Calculated properties

Calculations on NbRh2Be (P4/mmm) with DFT-r2SCAN yield a calculated density of 9.72 g/cm³, an E_compound − E_competing phases of 26 meV atom⁻¹, a cohesion energy of 5.82 eV atom⁻¹ and a N(EF) of 0.65 per eV per atom.

With the RPA on formation and cohesion (on PBEsol's orbitals), we obtain for the lanthanum yttrium germanide LaY2Ge6 (P-4m2) an E_f (RPA) of -0.65 eV atom⁻¹.

With r2SCAN+U, we obtain for the potassium cobalt oxide KCoO2 (P3_221) a computed minimum vertical gap between the valence and conduction bands of 1.95 eV.

Calculations on SrHf2O4F2 (Pbcn) with r2SCAN+rVV10 yield a calculated density of 7.33 g/cm³, an E_compound − E_competing phases of 91 meV atom⁻¹ and a cohesion energy of 7.08 eV atom⁻¹.

With r2SCANh, we obtain for LuAsO4 (I41/amd) a net magnetization of 0.00 Bohr magnetons per atom.

With DFT-r2SCAN, we obtain for the radium titanium oxide Ra2TiO4 (C2/m) a calculated density of 7.05 g/cm³, an E_compound − E_competing phases of 21 meV atom⁻¹ and a cohesion energy of 5.88 eV atom⁻¹.

With DFT-PBE, we obtain for the rubidium silver tantalum selenide Rb2AgTaSe4 (Fddd) a computed minimum vertical gap between the valence and conduction bands of 2.15 eV.

With DFT-r2SCAN, we obtain for K2NaLiBe2F8 (P-3m1) an average volume per atom of 12.3 A^3/atom.